Computed values

EuIrAl4Si2 (P4/mmm)
functional: r2SCAN meta-GGA
G-modulus: 56 GPa
Young's modulus: 141 GPa

Mo3 V1 (R-3m, #166), NM calculation
functional: r2SCAN meta-GGA
G-modulus: 108 GPa
Young's modulus: 284 GPa

La1 Li1 O7 Ta2 (I-4m2, #119)
functional: r2SCAN meta-GGA
G-modulus: 57 GPa
Young's modulus: 139 GPa

Ge1 Ir1 La1 (Pnma, #62), NM calculation
functional: r2SCAN meta-GGA
G-modulus: 56.8 GPa
Young's modulus: 146 GPa

Cu1 Ga1 Mg1 Ru1 (F-43m, #216)
functional: r2SCAN meta-GGA
G-modulus: 44 GPa
Young's modulus: 119 GPa

Au1 Cs3 Ge3 Pb1 (Pmn2<sub>1</sub>, #31)
functional: r2SCAN+rVV10
G-modulus: 9 GPa
Young's modulus: 23 GPa

Fe2 Sc1 Si2 (Pbcm, #57), NM calculation
functional: r2SCAN meta-GGA
G-modulus: 89 GPa
Young's modulus: 231 GPa

Cr2 Mn1 Sb3 (P6<sub>3</sub>/mcm, #193)
functional: r2SCAN meta-GGA
G-modulus: 38 GPa
Young's modulus: 96 GPa

Ba2 Be3 O5 (P321, #150)
functional: r2SCAN meta-GGA
G-modulus: 50 GPa

Be1 Co1 Os1 (Imma, #74)
functional: r2SCAN meta-GGA
G-modulus: 178.3 GPa
Young's modulus: 448 GPa

Cr2 Mg1 O4 (Fd-3m, #227)
functional: r2SCAN+U
G-modulus: 77 GPa
Young's modulus: 202 GPa

Pd5TlAl2 (P4/mmm)
functional: r2SCAN meta-GGA
G-modulus: 43 GPa
Young's modulus: 118 GPa

Ga1 Sn1 Ti6 (P-3m1, #164)
functional: GGA-PBE
G-modulus: 29 GPa
Young's modulus: 82 GPa

Cu1 Eu2 Li1 Sb2 (P-6m2, #187)
functional: r2SCAN meta-GGA
G-modulus: 35.1 GPa
Young's modulus: 84 GPa

LaCu4Si2 (Cmmm)
functional: r2SCAN meta-GGA
G-modulus: 65.9 GPa
Young's modulus: 167 GPa

Co2 Ge2 Lu1 (I4/mmm, #139)
functional: r2SCAN meta-GGA
G-modulus: 82 GPa
Young's modulus: 209 GPa

Ti1 W3 (P4/mmm, #123)
functional: r2SCAN meta-GGA
G-modulus: 107 GPa
Young's modulus: 281 GPa

B6 Si1 (R-3m, #166)
functional: GGA-PBE
G-modulus: 50 GPa
Young's modulus: 136 GPa
expt.: B6 Si1 (phase not stated): Young's modulus = 330 GPa

C5 F3 K1 (P-3, #147)
functional: r2SCAN+rVV10
G-modulus: 50 GPa
Young's modulus: 123 GPa

wolframite-type GaTaO4 (P2/c)
functional: GGA-PBE
G-modulus: 83 GPa
Young's modulus: 218 GPa

C40 VSi<sub>2</sub>
functional: GGA-PBE
G-modulus: 148 GPa
Young's modulus: 345 GPa
expt.: shear modulus = 142 GPa, Young's modulus = 331 GPa

As2 Mg6 O11 (P-1, #2)
functional: GGA-PBE
G-modulus: 61 GPa
Young's modulus: 156 GPa

Gd2 Nb1 Pt5 Se1 (P4/nmm, #129)
functional: r2SCAN meta-GGA
G-modulus: 68 GPa
Young's modulus: 176 GPa

As2 Gd2 Ni1 (P6<sub>3</sub>/mmc, #194)
functional: r2SCAN meta-GGA
G-modulus: 52 GPa
Young's modulus: 133 GPa